Simulation summary

SCAN gives Hf₃SnS₇Se (space group #156) a calculated minimum direct energy gap of 1.648 eV.

DFT-HSE06 predicts that HfPt₄Se₇Te₃ (space group #156) (on the lattice of HfSn4Se7Te3) has a calculated bandgap energy of 0.0 eV.

DFT (LDA) predicts that C₆H₁₂N₂S₄ (space group #2) (at 1 GPa) (remark: doubtful) has an average electron effective mass of 0.55 mₑ.

LAK predicts that V2SiP2S2 (space group P-6m2) has a cell volume per atom of 17 Å³/atom.